Calculated properties

| Crystal | Method | Remark | Result |
|---|---|---|---|
| orthorhombic LaRhO3(001) covered by tetragonal InGaP2(100) [zincblende (110)] | r2SCAN+rVV10 with HSE06 band edges | - | valence band offset (film relative to the substrate) 0.480 eV; conduction band offset (film relative to the substrate) 0.114 eV |
| β-Mg2Si(111) covered by orthorhombic perovskite CaMnO3(010) | r2SCAN+rVV10 with HSE06 band edges | - | valence band offset (film relative to the substrate) -1.77 eV; conduction band offset (film relative to the substrate) -0.398 eV |
| tetragonal PdHg(110) on top of monoclinic Te2O5(001) | r2SCAN+rVV10 | this method failed a lab check: work of separation | work of separation per unit area 0.508 J/m² |
| P63/mmc Zr3Al3C5(0001) on P-6m2 WC(10-10) | r2SCAN+rVV10 | - | work of separation per unit area 3.80 J/m²; minimum interfacial distance 1.99 Å; V_CPD -2.68 eV |
| tetragonal MoSi2(101) on top of monoclinic V2O5(001) | r2SCAN+rVV10 | this method failed a lab check: work of separation | work of separation per unit area 1.87 J/m² |
| PdCoO2 on top of InP(100) | r2SCAN with HSE06 band edges | this method failed a lab check: a barrier's change between two contacts on one III–V crystal; this method failed a lab check: a barrier's change between two nitrides or other such compounds on Si or Ge | n-type SBH -0.0834 eV; p-type SBH 1.42 eV |
| Fm-3m Ag(100) on Ibam SiS2(010) | r2SCAN+rVV10 | - | minimum interfacial distance 2.92 Å; interface dipole potential step ΔV 0.686 eV |
| rock-salt ThGe(100) on top of rhombohedral CdCN2(01-12) | r2SCAN+rVV10 | this method failed a lab check: work of separation | work of separation per unit area 1.23 J/m² |